Calculated properties

We ran rev-vdW-DF2 on IrO(hfac) on Ir(100) (hfac: hexafluoroacetylacetonate) (remark: this method missed its lab check) and found that its ΔEf (vs. Ir(s), H2O(g), CH4(g), HF(g), H2(g)) is 9.18 eV.
When CHNC(CH3)NC on Al/Ru-terminated RuAl(110) is calculated with RPBE//rev-vdW-DF2 (remark: the same calculation in rev-vdW-DF2 missed its lab check), the formation energy relative to CH4(g), NH3(g) and H2(g) is 6.02 eV.
We ran HISS on near-interfacial O_i defect in an a-ZrO2/a-Al2O3 stack (4.3 Å into the amorphous ZrO2 from interface 1, bonded to 1 O + 2 Zr at charge +2, bonded to 3 Zr at charge -2, Fermi level at the VBM of amorphous ZrO2, against O2 molecules) (remark: one site in one model; not checked against measurements) and found that its defect formation energy in charge state 0 is 0.44 eV and its defect formation energy in charge state -1 is 3.64 eV.
We ran rev-vdW-DF2 on CH3NC adsorbed on Ni-terminated δ-Ni2Si(100) (axes b < a < c) precovered with 15.3 Si per nm² (1.05 nm² cell) (remark: this method missed its lab check on clean surfaces) and found that its formation energy relative to CH4(g), NH3(g) and H2(g) is 2.71 eV and its ΔΔE_ads vs. clean surface (positive = weaker binding) is 0.28 eV.